First-principles data

1. GaAlNP (Pmm2), +0.5% isotropic strain within the (001) plane: PBE average volume per atom 16 A^3/atom